First-principles data

| Compound | Space group | Case | Method | Full width at half maximum of the emission band at 300 K for hole capture at charge 0 [eV] |
|---|---|---|---|---|
| Sr2ScGaS5 | Cmc21 | Si on Ga's site | r2SCAN with HSE06 band edges | 0.36 |